Compound	System	Theory	Remark	Result
AlH(CH<sub>3</sub>)<sub>2</sub>* → AlH(CH<sub>3</sub>)* + CH<sub>3</sub>* on the Al/Sc-terminated Al<sub>3</sub>Sc(111) surface with 16.4 preadsorbed Al atoms/nm²	periodic surface cell of 1.16 square nanometres	harmonic transition-state theory on optB88-vdW//rev-vdW-DF2	the same calculation in rev-vdW-DF2 missed its lab check on clean surfaces' barriers; the surface itself rearranges; counts from the reactant's rearranged layer	log10 of the reactive uptake coefficient per gas-surface collision at T = 300 °C 0.0
reaction Ru(PhEt)(chd)* → Ru(cyclo[C(CHCH3)CHCHCHCHCH])(chd)* + H* on Ru(0001) precovered with 7.5 NH per nm²	1.59 nm² cell, PhEt: ethylbenzene, chd: 1,3-cyclohexadiene	harmonic transition-state theory on rev-vdW-DF2	this method missed its lab check on clean surfaces' barriers; any barrier to entering the layer is left out; may be too fast, as any rise to the separated fragments isn't counted	log₁₀ of the reaction probability per gas-surface collision at 300 °C, without blocking by the layer -0.6
CH<sub>4</sub>* → CH<sub>3</sub>* + H* on Mo(321) precovered with 5.4 C/nm²	periodic surface cell of 1.11 square nanometres	harmonic transition-state theory on r²SCAN+rVV10//rev-vdW-DF2	the same calculation in rev-vdW-DF2 missed its lab check on clean surfaces' barriers; the layer has a lower arrangement that the search missed; the surface itself rearranges; counts from the reactant's rearranged layer; any barrier to entering the layer is left out	log₁₀ of the reaction probability per gas-surface collision at 300 °C, without blocking by the layer -0.1
formation of OH* and H* from H<sub>2</sub>O* on the Al/Ni-terminated NiAl(110) slab with O preadsorbed at an areal density of 10.7 nm⁻²	periodic surface cell of 0.94 square nanometres	harmonic transition-state theory on r²SCAN+rVV10//rev-vdW-DF2	the same calculation in rev-vdW-DF2 missed its lab check on clean surfaces' barriers; the barrier may be too high, as the path starts above the reactants' lowest state; the surface itself rearranges; any barrier to entering the layer is left out	log₁₀ of the reaction probability per gas-surface collision at 300 °C, without blocking by the layer -0.1